Computed values

According to optB88-vdW//rev-vdW-DF2, the reaction MoOCl4* + B* → MoOCl3* + BCl* on Mo(110) (remark: the same calculation in rev-vdW-DF2 missed its lab check; the barrier may be far too high, as the path may not begin at the reactant's lowest pose) has an activation barrier from reactants adsorbed at infinite separation of 0.72 eV.
According to ωB97X-D3(BJ), gaseous BiMe⁺ (doublet, cation of: methylbismuth) has a Bi–C interatomic distance of 2.182 Å.